Computed values

Q: What does PET-MAD-S 1.6 (machine-learned potential) give for substitutional As on the Se site (next to 4 Cu) in orthorhombic Cu4TeSe5 [Pmmn, no. 59] (site fraction 1/20)?
A: The ΔE_sub is 0.97 eV.

Task: estimate the r2SCAN result for substitutional Pt on the Au site (next to 3 Au) in orthorhombic La2Au3Cu [Pmm2, no. 25] (site fraction 1/12).
Answer: ΔE_sub -0.43 eV

Task: estimate the OFR2 result for substitutional Br on the Te site in orthorhombic WMo3Se6Te2 [Pmm2, no. 25] (site fraction 1/4) (remark: doubtful: it includes the strain energy of another functional's geometry).
Answer: ΔE_sub 0.37 eV

Q: What does LDA give for substitutional Zn on the B site in tetragonal Al2BAs3 [I-4m2, no. 119] (site fraction 1/5) (remark: doubtful: it includes the strain energy of another functional's geometry)?
A: The ΔE_sub is -1.42 eV.

Q: What does SevenNet-0 (machine-learned potential) give for substitutional F on the O site in tetragonal Cs2Rb2OBr2 [I4/mmm, no. 139] (site fraction 1/5)?
A: The ΔE_sub is -3.22 eV.

Task: estimate the PBEsol result for As substituting for O (site 3 of 3) in Ba2LaRuO6 [P-1] (1 in 18) (remark: not the ground state).
Answer: ΔE_sub 5.05 eV

Task: estimate the optB86b-vdW result for substitutional Sb on the Si site in rhombohedral Zr2Ge3SiN8 [R3m, no. 160] (site fraction 1/4) (remark: doubtful: it includes the strain energy of another functional's geometry).
Answer: ΔE_sub 3.37 eV

Task: estimate the HSE06 result for substitutional Zn on the Ga site in orthorhombic Sr2Au3Ga [Pmm2, no. 25] (site fraction 1/4).
Answer: ΔE_sub 0.23 eV